First-principles data

Calculations on Ba5SnBi2 (Pnma) with r²SCAN+rVV10 yield an enthalpy of formation of -1.03 eV atom⁻¹.
Calculations on YSbO2S (P2_1/m) with r2SCAN yield an enthalpy of formation of -2.23 eV atom⁻¹.
With r²SCAN+rVV10, we obtain for PHSeS (P1) an enthalpy of formation of -0.09 eV atom⁻¹.
Calculations on Na2AgSbCl6 (R3) with r²SCAN+rVV10 yield an enthalpy of formation of -1.40 eV atom⁻¹.
Calculations on KInSiF6 (P312) with r2SCAN yield an enthalpy of formation of -3.02 eV atom⁻¹.
With r²SCAN+U, we obtain for Mn3FeSn2(PO4)6 (P1) an enthalpy of formation of -2.23 eV atom⁻¹.
Calculations on HfPd6Au (P4/mmm) with r2SCAN yield an enthalpy of formation of -0.51 eV atom⁻¹.
With r²SCAN+rVV10, we obtain for C11H18O3S2 (P21) an enthalpy of formation of -0.24 eV atom⁻¹.
Calculations on Nb3V3Pt2 (Pmm2) with r2SCAN yield an enthalpy of formation of -0.44 eV atom⁻¹.
With r²SCAN+rVV10, we obtain for Ba3Bi (P2_1/m) an enthalpy of formation of -0.68 eV atom⁻¹.
With r²SCAN+rVV10, we obtain for K5SrNbP4 (Cc) an enthalpy of formation of -0.77 eV atom⁻¹.
Calculations on Zr3Ni4Al2 (C2/m) with r2SCAN yield an enthalpy of formation of -0.52 eV atom⁻¹.
Calculations on BaPt2Ga (R-3m) with r2SCAN yield an enthalpy of formation of -0.85 eV atom⁻¹.
Calculations on Pd5AuP (P4/mmm) with r2SCAN yield an enthalpy of formation of -0.34 eV atom⁻¹.
Calculations on NaMnPaS4 (Imma) with r2SCAN yield an enthalpy of formation of -1.52 eV atom⁻¹.
With r²SCAN+rVV10, we obtain for C6H5Cl3Se (P-1) an enthalpy of formation of -0.12 eV atom⁻¹.
Calculations on Li2MoSiN4 (I-4) with r2SCAN yield an enthalpy of formation of -0.88 eV atom⁻¹.
With r²SCAN+rVV10, we obtain for Ca4GeSe5 (I4) an enthalpy of formation of -1.88 eV atom⁻¹.
With r²SCAN+U+rVV10, we obtain for Cs4MnGe3Br12 (Im-3m) an enthalpy of formation of -1.32 eV atom⁻¹.
Calculations on NaAuI2 (R-3m) with r²SCAN+rVV10 yield an enthalpy of formation of -0.63 eV atom⁻¹.
Calculations on TmCuAl (P-62m) with r2SCAN yield an enthalpy of formation of -0.52 eV atom⁻¹.
Calculations on C14H15NO2S (P-1) with r²SCAN+rVV10 yield an enthalpy of formation of -0.15 eV atom⁻¹.
Calculations on ScGaAl (Immm) with r2SCAN yield an enthalpy of formation of -0.57 eV atom⁻¹.
With r²SCAN+rVV10, we obtain for C14H14IN3O3S (P-1) an enthalpy of formation of -0.15 eV atom⁻¹.
With r²SCAN+rVV10, we obtain for Fr2KLuI6 (Fm-3m) an enthalpy of formation of -1.66 eV atom⁻¹.
Calculations on Na2CaMgSb2 (Pmc2_1) with r²SCAN+rVV10 yield an enthalpy of formation of -0.83 eV atom⁻¹.
With r2SCAN, we obtain for LaNiZn (Pnma) an enthalpy of formation of -0.35 eV atom⁻¹.
With r²SCAN+rVV10, we obtain for β-germanium(IV) bromide an enthalpy of formation of -0.67 eV atom⁻¹.
With r²SCAN+rVV10, we obtain for Rb4NaPa3Se8 (R-3m) an enthalpy of formation of -1.59 eV atom⁻¹.
Calculations on Rh3CuGa2 (P-3m1) with r2SCAN yield an enthalpy of formation of -0.56 eV atom⁻¹.
With r2SCAN, we obtain for Ca2Ag2Ga (C2/m) an enthalpy of formation of -0.35 eV atom⁻¹.
With r2SCAN, we obtain for Ti2AuN (Cmcm) an enthalpy of formation of -1.26 eV atom⁻¹.